With RPBE on rescaled r2SCAN geometries, we obtain for a free-standing 0.7 nm thick (110) film of Nb (Im-3m) (3 atomic layers, with 6.4 H atoms/nm² adsorbed in an ordered layer on the top face, 300 K, current along [1-1-1]) (remark: not checked against measurements) a ballistic conductance normalised to width of 10.0 G₀/nm, a ballistic Landauer conductance per cross-sectional area G/A of 1.09 ×10¹⁵ S/m², a (G_bal/A)/(G_bal/A)_bulk of 0.596, a σ/σ_bulk (same constant τ) of 0.452 and a ballistic conductance relative to the clean film along the same crystal direction of 0.767.

With DFT (PBEsol), we obtain for S-decorated (21-31) twin boundary in hcp Ru (one solute atom per 0.93 nm²) (remark: only its sign in r2SCAN was checked against measurements) a Rice-Wang change in cleavage work per impurity atom (negative when embrittling), impurity left in place on cleavage of -2.27 eV.

With r2SCAN ΔSCF on r2SCAN+rVV10 geometries, we obtain for a C atom (bonded to 2 H, O and C) of intact adsorbed EtOH on uncovered (100) face of Si0.5Ge0.5, reconstructed into asymmetric dimers with primitive (2×2) periodicity (coverage 0.82 per nm²) (remark: one random arrangement of the alloy; less sure, as electrons probably drifted into a level that the hole pulls down) a C 1s binding energy (referenced to the vacuum level of the adsorbate-free surface, calibrated to one measured line) of 292.14 eV.

Calculations on the recoil ejection of ZnCl from the surface of (10-10) facet of wurtzite-structure ZnO, bare before replacement of O by 2 Cl at 1.5 nm⁻² (kick along the outward normal to the group ZnCl as a whole with ligands that it shared with its neighbours, which has 2 Zn-O, 1 Zn-Cl and 2 Cl-Zn bonds to the surface and whose Zn lies 2.85 Å below the highest atom, 1.34 nm² cell at 0 K, one trajectory after a recoil of 6.541 eV, the departing fragment being the kicked atoms with any ligands that hung on them, less any that have broken away) with r2SCAN molecular dynamics yield a maximum restoring force on the departing fragment of 3.28 eV/Å and a rise of the departing fragment at the greatest force of 0.63 Å.